Simulation summary

DFT-r2SCAN predicts that LaIrZnAl (R3m) has a density of states at the Fermi level with spin-orbit coupling of 0.52 per eV per atom and a cohesion energy calculated with SO coupling of 4.51 eV per atom.
DFT-r2SCAN predicts that PdCuAuIn (F-43m) has a density of states at the Fermi level with spin-orbit coupling of 0.31 per eV per atom.
r2SCAN+rVV10 predicts that Tl3PaU2Se6 (C2/m) has a density of states at the Fermi level with spin-orbit coupling of 0.44 per eV per atom.
DFT-r2SCAN gives Ca5Cu2Au (I4/mcm) a density of states at the Fermi level with spin-orbit coupling of 0.57 per eV per atom.
DFT-r2SCAN gives Ta<sub>6</sub>FeAl (Pm-3) a density of states at the Fermi level with spin-orbit coupling of 0.74 per eV per atom and a cohesion energy calculated with SO coupling of 6.74 eV per atom.
DFT-r2SCAN predicts that TiIrZn3 (P21/m) has a density of states at the Fermi level with spin-orbit coupling of 0.34 per eV per atom and a cohesion energy calculated with SO coupling of 3.45 eV per atom.
DFT-r2SCAN predicts that Ba2Sn7 (R-3m) has a density of states at the Fermi level with spin-orbit coupling of 0.58 per eV per atom.
DFT-r2SCAN predicts that FeCo<sub>2</sub>Pt (I4/mmm) has a density of states at the Fermi level with spin-orbit coupling of 0.73 per eV per atom and a cohesion energy calculated with SO coupling of 4.86 eV per atom.
DFT-r2SCAN predicts that Sc5GaSn3 (P63/mcm) has a density of states at the Fermi level with spin-orbit coupling of 0.92 per eV per atom.
DFT-r2SCAN gives Mg<sub>2</sub>Hf<sub>2</sub>Pt<sub>3</sub> (R-3m) a density of states at the Fermi level with spin-orbit coupling of 0.31 per eV per atom and a cohesion energy calculated with SO coupling of 5.37 eV per atom.
DFT-r2SCAN predicts that HfIrGa<sub>2</sub> (Cmcm) has a density of states at the Fermi level with spin-orbit coupling of 0.34 per eV per atom.
DFT-r2SCAN gives CoGaSn2Te (P4/mmm) a density of states at the Fermi level with spin-orbit coupling of 0.13 per eV per atom.